Simulation summary

Cu_6/SiO2(101) (α-cristobalite, 2.4 OSiMe3 nm⁻², 2.4 OH nm⁻²), lowest total energy among the structures sampled, no cluster-surface reaction / HSE06+D3(BJ)//r²SCAN+rVV10 (remark: the same calculation in r2SCAN+rVV10 missed its lab check; may include a change of the surface itself; an atom lies within the surface) / E_bind per atom, free-atom reference (positive = stable): 1.98 eV / E_frag (4 + 2 atoms, fragments adsorbed): 1.56 eV
cluster of 2 Ir atoms on the 2×1-reconstructed Si(100) surface with one Cl adsorbed on each dimer atom, lowest-energy isomer located, incl. any surface reaction / HSE06+D3(BJ)//r²SCAN+rVV10 (remark: the same calculation in r2SCAN+rVV10 missed its lab check; may include a change of the surface itself; an atom lies within the surface; it reacts with the surface, and a lower structure may well be missing; the program warned about an electronic state) / E_bind per atom, free-atom reference (positive = stable): 5.91 eV
Ni_2 on clean monoclinic HfO2(-111), lowest total energy among the structures sampled, no cluster-surface reaction / rev-vdW-DF2 (remark: the same calculation in r2SCAN+rVV10 missed its lab check; the program warned about an electronic state) / E_bind per atom, free-atom reference (positive = stable): 2.85 eV
supported Pt_5 cluster on bare c-TaN(100) with a distorted substrate, lowest total energy among the structures sampled, no cluster-surface reaction / PBEsol (remark: the same calculation in r2SCAN+rVV10 missed its lab check; the program warned about an electronic state; a soft, vacancy-free slab, unlike the real crystal) / E_bind per atom, free-atom reference (positive = stable): 5.86 eV